First-principles data

Within rev-vdW-DF2, an adlayer of atomic O on Al-terminated Ni2Al3(10-11) (1.21 nm² cell) (remark: not checked against measurements; the surface itself rearranges) is found to have a mean formation energy per adsorbate (6.6 per nm², against O2(g)) of -4.53 eV and a mean formation energy per adsorbate (12.4 per nm², against O2(g)) of -4.44 eV.
Within r²SCAN+rVV10//rev-vdW-DF2, an adlayer of atomic B on Ir(100) (1.19 nm² cell) (remark: the surface itself rearranges; may be far too high, as forms that rebuild the surface were set aside) is found to have a mean formation energy per adsorbate (19.3 per nm², against BH3(g) and H2(g)) of -1.78 eV.
Within RPBE//rev-vdW-DF2, an adlayer of dmap on Al/Cu-terminated θ-CuAl2(101) (1.88 nm² cell, dmap: 1-dimethylamino-2-propoxide) (remark: not checked against measurements) is found to have a mean formation energy per adsorbate (0.5 per nm², against CH4(g), H2O(g), NH3(g) and H2(g)) of 4.84 eV, a mean formation energy per adsorbate (1.1 per nm², against CH4(g), H2O(g), NH3(g) and H2(g)) of 5.09 eV, a mean formation energy per adsorbate (1.6 per nm², against CH4(g), H2O(g), NH3(g) and H2(g)) of 5.33 eV, a mean formation energy per adsorbate (2.1 per nm², against CH4(g), H2O(g), NH3(g) and H2(g)) of 5.54 eV, a mean formation energy per adsorbate (2.7 per nm², against CH4(g), H2O(g), NH3(g) and H2(g)) of 5.52 eV and a mean formation energy per adsorbate (4.3 per nm², against CH4(g), H2O(g), NH3(g) and H2(g)) of 5.79 eV.
Within RPBE//rev-vdW-DF2, an adlayer of atomic N on Si/Ti-terminated Ti5Si3(0001) (1.44 nm² cell) (remark: not checked against measurements; the surface itself rearranges; may be far too high, as forms that rebuild the surface were set aside) is found to have a mean formation energy per adsorbate (16.7 per nm², against N2(g)) of -0.98 eV.
Within rev-vdW-DF2, an adlayer of PtCp on Pt(111) (cell cross-section 1.69 nm^2) (remark: not checked against measurements) is found to have a mean formation energy per adsorbate (5.3 per nm², against Pt(s), CH4(g) and H2(g)) of 5.95 eV.